Calculated properties

Compound & Space group & System & Method & Remark & Average Fermi velocity [10⁵ m/s] \\
\hline
NiAgCo2 & P4/mmm, tetragonal & - & DFT-LDA & doubtful & 2.303 \\
NbN & Fm-3m & on the lattice of HfN & LAK & - & 7.969 \\
SiPd2 & I4/mmm, tetragonal & sheared by +3.38% between the [100] and [001] axes & SCAN & doubtful & 8.256 \\
Ti3Sn & Pm-3m & +1.6% biaxial strain in the (001) plane, other dimensions held & WC & - & 1.759 \\
Ni2CoW & I4/mmm, tetragonal & - & DFT-LDA & - & 2.746 \\
NbTaN2 & P-3m1, trigonal & +1.5% biaxial strain parallel to (11-20) & HSE06 hybrid DFT & doubtful & 6.510 \\
InAgSeTe & R3m, rhombohedral & +1.2% biaxial strain parallel to (0001) & TM & doubtful & 3.383 \\
SnCu2Sb & P-6m2, hexagonal & fixed Ni2SnSb cell & AM05 & doubtful & 9.279 \\
α-cobalt & P6_3/mmc, hexagonal & -2.4% strain along [1-100], no Poisson relaxation & DFT (PBEsol) & doubtful & 3.469 \\
Cu3Au-type Pt3V & - & under an applied pressure of 1.5 GPa & r2SCAN meta-GGA & doubtful & 2.957 \\
AuInSn & R3m & - & DFT-LDA & doubtful & 10.38 \\
AgCu & Pmma, orthorhombic & fixed AgAu cell & DFT (PBEsol) & doubtful & 9.714 \\